Calculated properties

sublimation Ag3(C5ClF6N2)3(s) → Ag3(C5ClF6N2)3(g) (C5ClF6N2 has SMILES FC(F)(F)c1n[n-]c(C(F)(F)F)c1Cl), molecular crystal, space group Pbca, 8 formula units per primitive cell, an ordered model of a disordered crystal
functional: r2SCAN-D4//rev-vdW-DF2
remark: the same calculation in rev-vdW-DF2 missed its lab check on differences between like compounds
vibrationless sublimation energy Δ_subE at 0 K: 199.4 kJ mol⁻¹
sublimation enthalpy at 298 K, estimated as the static lattice energy magnitude minus 2RT: 194.4 kJ mol⁻¹
dispersion component (D4) of the static energy of sublimation: 120.3 kJ mol⁻¹

SiH3Cl* → SiH2Cl* + H* on a NiSi(111) slab (Ni/Si-terminated) with a preadsorbed Cp coverage of 1.9 nm⁻², 1.54 nm² cell
functional: RPBE//rev-vdW-DF2
remark: an adsorbed state may be short-lived; the surface itself rearranges; the reactant is unbound in this method, so this means little
ETS − EIS, with the adsorbed reactant as initial state: 0.16 eV

zinc blende ZnS, Zn vacancy defect complexed with Al substituting for Zn, in the lowest form on its migration path
functional: HSE06
remark: not checked against measurements
defect relaxation volume in charge state -1 at EF = E_VBM: -8.5 Å3
charge-state -1 relaxation volume, Fermi level pinned to the conduction band edge: -18.6 Å3

the reaction Ni(dmap)2* → Ni(CH3N(CH3)CH2C(CH3)O)(dmap)* + H* on Al/Ni-terminated NiAl(110) precovered with 12.2 Al per nm², 1.64 nm² cell, dmap: 1-dimethylamino-2-propoxide
functional: rev-vdW-DF2
remark: this method missed its lab check on clean surfaces' barriers; the clean surface was searched harder than the layer; only an estimate, as no saddle converged; further bonds break past the saddle
change in transition-state energy from the clean surface, with both energies relative to the gas: -0.13 eV

cubic yttria, Ni substituting for Y, on the Y site with 6 O neighbours at a mean 2.28 Å, net spin 0 μB at charge +1 and 1 μB at charge 0
functional: HISS + one-dimensional multiphonon theory with HSE06 coupling
remark: a lower electronic state was found; the host also self-traps holes; such values missed their lab check badly, and real capture can be far faster
direct MPE hole capture cross section at room temperature (initial charge 0): 2.2e-16 cm²

bare MgO(100), one impact of a neutral 25 eV Ar atom, incident along the normal, aimed at a point 0.1 Å from the middle of the widest gap between the top atoms, on a line that passes 1.40 Å from O at the top and 1.45 Å from Mg at the top, slab at 0 K
functional: r2SCAN molecular dynamics
remark: the total energy wasn't well conserved; one trajectory, not a mean
final kinetic energy Ek of the atoms left behind after a 236 fs simulation: 5.77 eV
ΔE_pot at end of run (236 fs): 5.48 eV
energy dissipated by the damping representing the surrounding solid by the end of the 236 fs run: 4.03 eV

a-InGaZnO (In:Ga:Zn = 1:4:1), O atom (neighbours Ga at 1.92 Å (which has 6 O), Ga at 2.04 Å (5 O), In at 2.12 Å (6 O), In at 2.28 Å (6 O)), defect-free, quenched sample 8, 1 eV broadening, energy scale calibrated to ZnO's measured peak
functional: LAK with a full core hole on r2SCAN geometries
remark: not checked against measurements; a learned potential made the glass
cross section at the 1st of 3 maxima in the O K-edge NEXAFS spectrum: 1.21 Mb
O K-edge XAS peak cross-section (peak 2 of 3): 0.89 Mb
maximum cross-section of the 3rd of 3 peaks in the O K-edge absorption spectrum: 0.99 Mb

amorphous In-Ga-Zn oxide (In:Ga:Zn = 3:2:1), Ga atom (with a share of the trapped electrons; neighbours O at 1.88, 1.89 and 1.98 Å; nearest metal Ga at 2.60 Å; 1.68 Å from the defect) at an O vacancy (charge 0; the missing O was bonded to 1 In and 2 Ga; nearest metals Ga at 1.5 Å, Ga at 1.7 Å, In at 2.7 Å, Ga at 3.3 Å and Zn at 3.6 Å)
functional: r²SCAN
remark: a learned potential made the glass
defect-induced increase in the s-electron population of the atom's sphere: 0.07

a-InGaZnO (In:Ga:Zn = 1:2:1), O atom (bonded to 1 In, 1 Ga and 1 Zn; 3.92 Å from the defect) at interstitial H (charge +1; as a hydroxyl; nearest metals Ga at 2.4 Å, Ga at 2.8 Å, Ga at 2.8 Å, Zn at 2.8 Å and Ga at 2.9 Å)
functional: HSE06 on r2SCAN geometries
remark: such values missed their lab check; a learned potential made the glass; includes a lasting rearrangement of the glass
¹⁷O quadrupole coupling constant (C_Q): 4.82 MHz

zircon-type ZrSiO4, La substituting for Zr, net spin 1 μB at charge 0 and 0 μB at charge -1
functional: r²SCAN
remark: depends on the cell's size; less sure for a partly filled level; from an extrapolated curve; such barriers missed their lab check, and real ones can be far lower
classical hole-capture energy barrier from the crossing of the configuration-coordinate curves, initial charge -1: 0.04 eV
activation barrier for capture of a hole at charge -1, Marcus model: 0.04 eV

amorphous oxide of In and Zn in the atomic ratio 1:3, O atom (bonded to 1 In and 2 Zn; 2.79 Å from the defect) at an O vacancy (charge 0; the missing O was bonded to 2 In and 2 Zn; nearest metals In at 1.5 Å, In at 2.0 Å, Zn at 2.5 Å, Zn at 2.9 Å and Zn at 3.0 Å)
functional: LAK on r2SCAN geometries
remark: such values missed their lab check; a learned potential made the glass; includes a lasting rearrangement of the glass
¹⁷O quadrupole coupling constant (C_Q): 3.21 MHz

fluorinated bixbyite In2O3(111) surface (3.4 bridging F/nm²), surface In atom (bonded to 4 O and F, and to Cl of the adsorbate; 1.2 Å below the adsorbate-free surface's top heavy atom) beside reacted SiMe3Cl (split into C3H9FSi (with F from the slab, with no bond to the surface) and Cl (on In)), coverage 0.56 per nm²
functional: r2SCAN ΔSCF on r2SCAN+rVV10 geometries
remark: its lab check passed, but had no case like this; its calibration, in a metal, may not carry over; other products may be lower
EB(In 3d5/2) (adsorbate-free surface E_vac = 0, calibrated to one experimental line): 450.35 eV